KCu2S2 (space group Pnnm) | DFT-r2SCAN | minimum plasma frequency over polarization directions 0.41 eV | solar-weighted absorptance of a planar surface 65 % | ratio of the second-largest to the largest principal plasma energy 0.76
AcBiTe (space group P4/nmm) | DFT-r2SCAN | minimum plasma frequency over polarization directions 0.68 eV | solar-weighted absorptance of a planar surface 50 % | LSPR quality factor −ε′/ε″ (λ = 633 nm) 0.00 | R at 633 nm 34 % | daylight transmittance at a film thickness of 10 nm 71 %
LiMg3Au4Ge4 (space group P-43m) | DFT-r2SCAN | minimum plasma frequency over polarization directions 6.24 eV | solar-weighted absorptance of a planar surface 31 % | LSPR quality factor −ε′/ε″ (λ = 633 nm) 1.91 | R at 633 nm 77 % | daylight transmittance at a film thickness of 10 nm 61 % | reflectance contrast between polarisations at 633 nm 0 points
Na5SnSb4 (space group P4/m) | r²SCAN+rVV10 | minimum plasma frequency over polarization directions 3.03 eV | solar-weighted absorptance of a planar surface 31 % | LSPR quality factor −ε′/ε″ (λ = 633 nm) 3.74 | R at 633 nm 66 %
Sr2C7P (space group P-1), wavelength: 633, thickness: 10 | r²SCAN+rVV10 | minimum plasma frequency over polarization directions 0.45 eV | ratio of the second-largest to the largest principal plasma energy 0.96 | photon-energy span of the optically clear window above the lowest-lying plasmon mode 0.00 eV | R at 633 nm 10 % | LSPR quality factor −ε′/ε″ (λ = 633 nm) 0.00 | color coordinate L* 43
YSb7 (space group Pm-3m), wavelength: 532, thickness: 10 | DFT-PBE | minimum plasma frequency over polarization directions 6.34 eV | width of the spectral range with hyperbolic behavior 0.00 eV
NaAcBi2Te (space group P4/nmm) | DFT-r2SCAN | minimum plasma frequency over polarization directions 1.15 eV
ThCBr (space group C2/m) | r²SCAN+rVV10 | minimum plasma frequency over polarization directions 0.15 eV | solar-weighted absorptance of a planar surface 63 % | LSPR quality factor −ε′/ε″ (λ = 633 nm) 0.00 | R at 633 nm 29 % | daylight transmittance at a film thickness of 10 nm 58 % | reflectance contrast between polarisations at 633 nm 13 points
Li2SnBi (space group Fm-3m) | r²SCAN+rVV10 | minimum plasma frequency over polarization directions 9.15 eV | solar-weighted absorptance of a planar surface 7 % | LSPR quality factor −ε′/ε″ (λ = 800 nm) 5.84 | ratio of the second-largest to the largest principal plasma energy 1
ScTc3C (space group Pm-3m), wavelength: 450, thickness: 10 | DFT-PBEsol | minimum plasma frequency over polarization directions 5.01 eV | R at 450 nm 59 % | LSPR quality factor −ε′/ε″ (λ = 450 nm) 0.00 | color coordinate L* 75 | a* -2 | color coordinate b* -10
NaLiPd2 (space group P-6m2), wavelength: 633, thickness: 10 | DFT-r2SCAN | minimum plasma frequency over polarization directions 3.68 eV | R at 633 nm 57 % | LSPR quality factor −ε′/ε″ (λ = 633 nm) 0.62 | color coordinate L* 81 | a* -3 | color coordinate b* 6
YMgAu2 (space group Fm-3m), wavelength: 633, thickness: 10 | DFT-PBE | minimum plasma frequency over polarization directions 6.40 eV | R at 633 nm 65 % | LSPR quality factor −ε′/ε″ (λ = 633 nm) 1.15 | color coordinate L* 76 | a* 9 | color coordinate b* 8
Ba3Bi5Sb4 (space group P4/mmm) | r²SCAN+rVV10 | minimum plasma frequency over polarization directions 5.82 eV | ratio of the second-largest to the largest principal plasma energy 1
ScIrSn (space group P-62m) | DFT-r2SCAN | minimum plasma frequency over polarization directions 2.95 eV | solar-weighted absorptance of a planar surface 52 % | LSPR quality factor −ε′/ε″ (λ = 633 nm) 0.00 | R at 633 nm 45 % | daylight transmittance at a film thickness of 10 nm 23 % | reflectance contrast between polarisations at 633 nm 1 points
YCI (space group C2/m) | r²SCAN+rVV10 | minimum plasma frequency over polarization directions 0.58 eV | solar-weighted absorptance of a planar surface 61 % | LSPR quality factor −ε′/ε″ (λ = 633 nm) 0.00 | R at 633 nm 33 %
Mg2PdGa (space group F-43m) | DFT-r2SCAN | minimum plasma frequency over polarization directions 6.94 eV | solar-weighted absorptance of a planar surface 35 % | LSPR quality factor −ε′/ε″ (λ = 633 nm) 0.00 | R at 633 nm 48 % | daylight transmittance at a film thickness of 10 nm 20 % | reflectance contrast between polarisations at 633 nm 0 points
ZnC2 (space group P-3m1), wavelength: 633, thickness: 10 | DFT-r2SCAN | minimum plasma frequency over polarization directions 0.03 eV | R at 633 nm 28 % | LSPR quality factor −ε′/ε″ (λ = 633 nm) 0.00 | color coordinate L* 64 | a* 0.00 | color coordinate b* -17
HfGeSe (space group P4/nmm), wavelength: 633, thickness: 10 | DFT-r2SCAN | minimum plasma frequency over polarization directions 1.10 eV | R at 633 nm 39 % | LSPR quality factor −ε′/ε″ (λ = 633 nm) 0.00 | color coordinate L* 70 | a* -2 | color coordinate b* -2
CaTl2Bi (space group Fm-3m), wavelength: 300, thickness: 10 | DFT-PBEsol | minimum plasma frequency over polarization directions 5.60 eV | ratio of the second-largest to the largest principal plasma energy 1 | R at 300 nm 67 % | LSPR quality factor −ε′/ε″ (λ = 300 nm) 1.28 | color coordinate L* 86 | a* 2
BaMo6S8 Chevrel phase, wavelength: 633, thickness: 10 | DFT-PBEsol | minimum plasma frequency over polarization directions 1.66 eV | ratio of the second-largest to the largest principal plasma energy 1 | R at 633 nm 43 % | LSPR quality factor −ε′/ε″ (λ = 633 nm) 0.00 | color coordinate L* 70 | a* 3
Mg2B (space group Pnma), wavelength: 250, thickness: 10 | DFT-PBEsol | minimum plasma frequency over polarization directions 2.98 eV | ratio of the second-largest to the largest principal plasma energy 0.58 | R at 250 nm 67 % | LSPR quality factor −ε′/ε″ (λ = 250 nm) 1.37 | color coordinate L* 82 | a* 1
Ca7NiGe (space group P-6m2), wavelength: 633, thickness: 10 | DFT-PBEsol | minimum plasma frequency over polarization directions 2.92 eV | ratio of the second-largest to the largest principal plasma energy 1 | photon-energy span of the optically clear window above the lowest-lying plasmon mode 0.00 eV | R at 633 nm 65 % | LSPR quality factor −ε′/ε″ (λ = 633 nm) 1.18 | color coordinate L* 83
ThZrN2 (space group R-3m) | r²SCAN+rVV10 | minimum plasma frequency over polarization directions 5.36 eV | solar-weighted absorptance of a planar surface 26 % | LSPR quality factor −ε′/ε″ (λ = 633 nm) 2.99 | R at 633 nm 85 %
TlCu2S2 (space group I4/mmm) | DFT-r2SCAN | minimum plasma frequency over polarization directions 1.83 eV | solar-weighted absorptance of a planar surface 65 % | daylight transmittance at a film thickness of 200 nm 3 %